DFT results

- monoclinic AuCl3 (space group P2_1/c, no. 14), under 8 GPa: r²SCAN+D3(BJ) maximum first-shell Au–neighbour separation r_max 2.333 Å, relative volume change -22.27 %
- BaSr5Au4Zn4As8 (space group C2/m), at 1 GPa: r2SCAN maximum first-shell Au–neighbour separation r_max 2.563 Å, relative volume change -1.650 %
- orthorhombic Y2Au3Si (space group Pmm2, no. 25), ε_biax = +0.5% in the (100) plane: r2SCAN maximum first-shell Au–neighbour separation r_max 3.571 Å, strain along the (100) plane normal -0.482 %
- orthorhombic BaSrAu3 (space group Amm2, no. 38), under 4 GPa: r2SCAN maximum first-shell Au–neighbour separation r_max 3.376 Å, relative volume change -7.533 %
- SnAu2H8 (space group P-1), +1.6% uniaxial strain along [100]: r²SCAN+D3(BJ) maximum first-shell Au–neighbour separation r_max 2.011 Å, average lateral strain -0.297 %
- HfTiAu8Zn6 (space group Cmmm): r2SCAN maximum first-shell Au–neighbour separation r_max 3.381 Å
- NaAuO2 (space group Cmcm), +3% uniaxial strain along [010]: PBEsol maximum first-shell Au–neighbour separation r_max 2.010 Å, average lateral strain -0.993 %
- Ag12CuAu (space group Cmmm), +1% uniaxial strain along [100]: r2SCAN maximum first-shell Au–neighbour separation r_max 2.890 Å